First-principles data

reactant complex of the gas-phase oxygen transfer Ru(cymene) + N2O → RuO(cymene) + N2, triplet; cymene: p-cymene
functional: ωB97X-D3(BJ)
length of the N–O bond that is cleaved in the reaction: 1.34 Å
N-O Mayer bond order (bond broken by the reaction): 1.09
d(Ru–O) for the bond formed by the reaction: 2.08 Å
Ru–O Mayer BO (bond made in the reaction): 0.49